## rhombohedral Sc2CS (space group R3m)
r2SCANh results
calculated E_g (direct): 1.434 eV